Simulation summary

According to r2SCAN+rVV10, neutral palladium on the zirconium site (PdZr) in MgZrPtPd (F4̄3m) (32 atoms per supercell, pure elements as reference) has a formation energy of 1.37 eV.
According to DFT-PBEsol, Ga2Al2N3P (Cmm2) has a lattice constant a of 6.616 Å, a lattice constant b of 6.702 Å and a lattice constant c of 4.677 Å.
According to BEEF-vdW, zinc-blende BeS (F4̄3m) has a calculated widest gap near the Fermi level of 3.437 eV and a calculated gap between filled and empty levels of 3.437 eV. In the lab, it shows a band gap of 5.5 eV.
According to r2SCAN-L, TiAlBr2Cl4 (P-1) has a net magnetic moment of 0.12 μB/atom.
At the r2SCAN+rVV10 level, P substituting for Po in Ba2CdPoO6 (Fm-3m) (1 in 4) shows a net spin moment of the cell of 1.074 μB and a largest spin moment on one atom of 0.167 μB.
At the DFT-PBEsol level, a fluorine substitutional on oxygen (FO) in Ba₂MgUO₆ (Fm3̄m) (substitution level 1/18) shows a net spin moment of the cell of 1 μB and a largest spin moment on one atom of 0.657 μB.
According to hybrid DFT (HSE06), a ScTi₃In₃(0001) slab (P6₃/m) (t_film = 9.4 Å) has a density of states within about 0.2 eV of the Fermi level of 0.544 states/eV per atom.
According to DFT (r2SCAN), Ta₃Si₂ (P4/mbm) has a bulk modulus of 224 GPa.
At the AM05 level, ZnCdSe₂ (Pmn2₁) (remark: doubtful: the k-mesh, or the interpolation on it, may be too coarse) shows a reflectance at 589 nm of 24.54 %, a refractive index at 589 nm of 2.930 and an extinction coefficient at 589 nm of 0.293.
According to PBE0, a sulfur substitutional on oxygen (SO) (next to 2 Si) in K2NiF4-type Ca₂SiO₄ (substitution level 1/20) has a calculated widest gap near the Fermi level of 6.065 eV and a calculated gap between filled and empty levels of 6.065 eV.
According to DFT (r2SCAN), the (11-20) surface of Rh3NiGa2 (P-3m1) (8.4 Å film) has a density of states within about 0.2 eV of the Fermi level of 0.548 states/eV per atom, a spin polarisation near the Fermi level of -42.72 % and a largest spin moment on one atom of 1.043 μB.
At the DFT (r2SCAN) level, Rh substituting for Co (next to 8 Al) in Co4Al3Ge (Pmmm) (1 in 16) shows a density of states within about 0.4 eV of the Fermi level of 0.373 states/eV per atom, a spin polarisation near the Fermi level of 41.80 %, a net spin moment of the cell of 7.474 μB and a largest spin moment on one atom of 0.692 μB.
At the SG4 level, a LaHfAu₂Ga₂(112̄0) slab (P6̄m2) (t_film = 4.4 Å) shows a work function of 4.01 eV.
According to DFT-PBEsol, K₂Na₂OBr₂ (I4/mmm) has a mean electron effective mass of 0.36 m_e.
At the DFT (LDA) level, a SrPdAuSn₂(100) slab (P4/nmm) (t_film = 9.3 Å) shows a work function of 3.90 eV.
According to optB86b-vdW, a nanosheet of TaSn₃S₆Se₂ (Pm) (2 monolayers) has a density of states within about 0.2 eV of the Fermi level of 0.150 states/eV per atom.